Calculated properties

formula & space group & case & functional & remark & result \\
\hline
amorphous In-Ga-Zn oxide (In:Ga:Zn = 4:2:3) & - & Zn atom (bonded to 4 O; 3.90 Å from the defect) at an O vacancy (charge 0; the missing O was bonded to 3 In and 1 Zn; nearest metals In at 1.8 Å, Zn at 1.8 Å, In at 2.5 Å, In at 3.1 Å and Zn at 3.6 Å) & LAK on r²SCAN geometries & such values missed their lab check; a learned potential made the glass & ⁶⁷Zn quadrupolar coupling constant C_Q -20.6 MHz \\
amorphous InGaZnO_x (In/Ga/Zn molar ratio 5/1/6) & - & In atom (with a share of the trapped electrons; neighbours O at 2.03, 2.04, 2.21 and 2.26 Å; nearest metal Zn at 3.10 Å; 2.18 Å from the defect) at an O vacancy (charge 0; the missing O was bonded to 4 In; nearest metals In at 1.5 Å, In at 2.1 Å, In at 2.2 Å, In at 2.6 Å and Zn at 3.7 Å) & r²SCAN ΔSCF & not checked against measurements; a learned potential made the glass & In 3d core-level shift (CLS) from the mean In binding energy in the pristine film 0.16 eV \\
gaseous GeH2(OMe2)⁺ & - & doublet, cation of: (dimethyl ether)dihydridogermanium & ωB97X-D3(BJ) & - & distance between the central Ge atom and a coordinating H atom 1.534 angstrom; distance between the germanium and oxygen atoms 1.930 angstrom; H–Ge–H angle 118 deg; θ_H-Ge-O 99 deg \\
CH$_{3}$NCH* → CH$_{3}$N* + CH* on Mo(110) & - & - & r²SCAN+rVV10//rev-vdW-DF2 & the same calculation in rev-vdW-DF2 missed its lab check & activation barrier relative to the adsorbed reactant 0.85 eV \\
Si(100)-(2×1), with one H on each dimer atom & - & adsorbed product of the step Si-H* + HfCp(NMe2)3 → Si-Hf(C5H5)(NMe2)2* + HNMe2, coverage 0.85 per nm² & r²SCAN on r²SCAN+rVV10 geometries & the product may have lower forms & ΔVL on adsorption with respect to the adsorbate-free substrate -0.93 eV \\
cubic ruthenium aluminide (RuAl) & Pm$\bar{3}$m & free-standing 0.63 nm thick (110) film, 3 atomic layers & RPBE on rescaled r²SCAN geometries & this method missed its lab check on elements' work functions & WF 4.58 eV \\
interstitially incorporated O$_{2}$ molecule in amorphous indium-zinc oxide (In:Zn molar ratio of 1:1) & - & at a site beside a void where it rests at charge 0 as a triplet O2 molecule, with O bonded to In at 2.60 Å, and O bonded to Zn at 2.29 Å, Zn at 2.40 Å & HISS & a learned potential made the glass; not checked against measurements, and a related check on crystals missed; one site in one model; includes a lasting rearrangement of the glass & (0/-1) charge transition level below the CBM 1.52 eV; (-1/-2) charge transition level below the CBM 0.52 eV \\
gas-phase ligand exchange MoCp(CO)2(NO) + AlCl3 → MoCl(CO)2(NO) + AlCpCl2 & - & - & r²SCAN-D4//ωB97X-D3(BJ) & not checked against measurements & TS enthalpy at 298 K relative to separated reactants (singlet pathway, step 1 of 2) 26.3 kJ/mol \\
cubic titanium carbide & - & oxygen dopant on a carbon site & PBEsol & not checked against measurements & ΔE^f (hydrostatic, ΔV/V$_{0}$ = -1.5%) -16 meV; ΔE^f (hydrostatic, ΔV/V$_{0}$ = +1.5%) 15 meV; ΔE$_{f}$ at -2% biaxial strain in the (001) plane -41 meV; ΔE$_{f}$ at +2% biaxial strain in the (001) plane 23 meV; change in defect formation energy at -1% strain under uniaxial stress along [100] -8 meV; change in defect formation energy at +1% strain under uniaxial stress along [100] 5 meV \\
aqueous cleavage of the Si-Ge bond of Si(OSiH3)3-GeH3 (a cluster model of SiGe under its native oxide) by HF & - & 3 further explicit waters, etchant at 1 mol/L, associative path & LC-ωPBE-D3(BJ)/SMD//B3LYP-D4 & this method missed its lab check & free energy of the pre-reaction complex with respect to the isolated reactants at 25 °C 36.6 kJ/mol; ΔG‡(TS1) vs. separated reactants (Si–F formation + H transfer, 25 °C) 62.6 kJ/mol; free-energy difference at 25 °C (first intermediate, an adduct, minus separated reactants) 55.7 kJ/mol; ΔG of TS2 vs. separated reactants (Si–Ge cleavage, 25 °C) 94.7 kJ/mol; product-complex free energy at 25 °C, referenced to the free reactants -70.1 kJ/mol \\
HfZrO4 & Pc & F on O's site, polar orthorhombic phase, Hf and Zr in alternate (001) planes, charge 0, spin 1/2, on the O site with 1 Hf and 2 Zr at a mean 2.11 Å, about C1 symmetry, nucleus: Hf with 7 O at 2.04 to 2.27 Å, 3.49 Å from the atom with the most spin & DD-PBE0 on HSE06 geometries & - & spin-up minus spin-down electron count in the atom's Voronoi cell 0.006 electrons \\
dissociation of adsorbed HCl into adsorbed Cl and adsorbed H on Si-terminated RhSi(011) with the MnP structure (b < a < c setting) & - & - & harmonic transition-state theory on RPBE//rev-vdW-DF2 & - & log10 k$_{fwd}$ (s⁻¹) at 200 °C 11.0; log10 k$_{fwd}$ (s⁻¹) at 300 °C 11.2; log10 k$_{fwd}$ (s⁻¹) at 400 °C 11.3; log10 of the reverse rate constant in s⁻¹ at 300 °C, per site at unit coverages 0.9; log10 of the reactive sticking coefficient at 300 °C -3.1 \\
Ta(NH2)(HF)F2 adsorbed on N-terminated ε-TaN(10-11) & - & - & rev-vdW-DF2 & this method missed its lab check; some starts fell apart, so it may be short-lived & formation energy w.r.t. Ta(s) + HF(g) + NH$_{3}$(g) + H$_{2}$(g) -5.43 eV \\
wurtzite GaN & P63mc & F on N's site next to a vacancy of Ga, charge 0, spin 1/2, about C1 symmetry, nucleus: Ga with 4 N at 1.92 to 1.95 Å, 1.92 Å from the atom with the most spin & r²SCAN on HSE06 geometries & - & nuclear quadrupole coupling constant (NQCC) of gallium-69 -10.5 MHz; spin-up minus spin-down electron count in the atom's Voronoi cell -0.006 electrons \\
gaseous RhCp(OH2)⁻ & - & quartet, in loosely held pieces, anion of: aqua(cyclopentadienyl)rhodium & B2GP-PLYP-D3(BJ)//ωB97X-D3(BJ) & - & ΔE$_{el}$(quartet → doublet) 0.37 eV \\
silanol-terminated SiO$_{2}$ (α-cristobalite, (101) face) with 4.9 single ≡Si–OH sites per nm² & - & Cl atom (in Cl3HHfInO2; bonded to Hf; one of 2 alike) of the adsorbed product of the step In-O-H* + HfCl4 → In-O-HfCl3* + HCl (earlier: InMe3 binds at O-H and loses Me as CH4, then H2O replaces the grafted group's Me with OH, releasing CH4 (twice)), coverage 0.61 per nm² & PBEsol ΔSCF on r²SCAN+rVV10 geometries & its lab check passed, but had no case like this; the product may have lower forms & E$_{B}$(Cl 2p3/2) (adsorbate-free surface E$_{vac}$ = 0, calibrated to one experimental line) 204.33 eV \\
polar Pca2₁ phase of ZrO$_{2}$ with 12.5 cat.% Gd and 12.5 cat.% Ta & - & stress-free, one quasi-random Zr24Gd4Ta4O64 cell, uniform polarization reversal through the tetragonal structure & r²SCAN+rVV10 & not checked against measurements & ΔE$_{sw}$ (switching barrier) 26.3 meV per formula unit; energy of the polarization-reversed state with respect to the starting state, for a fixed dopant arrangement -2.6 meV per formula unit; ½ΔP on switching, c-axis component 52.0 μC cm⁻² \\
oxygen interstitial (O_i) in amorphous Ga-Zn oxide with Ga:Zn = 5:1 & - & at a site where it rests at charge 0 as a peroxide ion, with O bonded to Zn at 2.05 Å, Ga at 2.11 Å, Ga at 2.34 Å, and O bonded to Ga at 1.83 Å & HSE06 & a learned potential made the glass; not checked against measurements, and a related check on crystals missed; a single hole may be bound too weakly; one site in one model & effective correlation energy U -0.55 eV \\
amorphous oxide of In and Ga in the atomic ratio 1:1 & - & O atom (bonded to 1 In and 2 Ga at 1.80 to 2.24 Å), defect-free, quenched sample 3 & LAK on r²SCAN geometries & such values missed their lab check; a learned potential made the glass; the sign means little, as η is near 1 & ¹⁷O quadrupolar coupling constant C_Q 4.24 MHz \\
O vacancy with 2 added F atoms near the amorphous Al$_{2}$O$_{3}$/amorphous InGaZnO$_{4}$ interface & - & 0.6 Å into the amorphous Al2O3 from interface 1 & HSE06 & one site in one model; a lower structure may be missing; includes a wider rearrangement of the stack; not checked against measurements & E$_{b}$ (positive = bound) vs. 2 isolated interstitial F atoms 4.2 Å into a-Al$_{2}$O$_{3}$, E$_{F}$ at the VBM of a-InGaZnO$_{4}$ 1.02 eV; dissociation energy into 2 separate interstitial F atoms 4.2 Å into amorphous Al$_{2}$O$_{3}$ (positive if bound), Fermi level at midgap in amorphous InGaZnO$_{4}$ 1.02 eV; energy gained by binding 2 separate interstitial F atoms from 4.2 Å into a-Al$_{2}$O$_{3}$ (positive if bound), E$_{F}$ at the bottom of the a-InGaZnO$_{4}$ conduction band 1.02 eV \\
rock salt ZnO with Mg on 25% of the cation sites & - & stress-free, one quasi-random Zn36Mg12O48 cell & PBEsol & the same calculation in r2SCAN+rVV10 missed its lab check & energy difference from the wurtzite phase, E − E$_{wurtzite}$ 110.2 meV per formula unit \\
monolayer MoS$_{2}$ with 5.7 × 10¹⁴ cm⁻² of its sulfur atoms replaced by oxygen & - & 1.40 nm² cell & r²SCAN+rVV10 & - & ΔE$_{vac}$ vs. the unmodified surface (referenced to the potential deep in the slab) 0.64 eV \\
a 5-layer stack of WS2 in AbA BcB AbA BcB CbC stacking & - & sites lettered from the bottom, anions in capitals & LDA & not checked against measurements & absolute VBM position (referenced to the vacuum above) -5.309 eV; energy of the conduction band bottom with the top-side vacuum level set to zero -4.351 eV \\
Cu substituting for Si at the (112)[1-10] symmetric tilt grain boundary in C11b MoSi2 & - & 2.44 solute atoms per nm² & PBEsol + Landauer transport & the same calculation in r2SCAN missed its lab check on pure metals' clean boundaries; may not be converged; sensitive to the cell, as the crystal has few channels & ΔRA relative to the clean boundary 9.1 fΩ m²; RA 22.8 fΩ m²; mean probability of electron backscattering at the interface 76.7 %; areal Landauer conductance 0.03366 ×10¹⁵ S/m² \\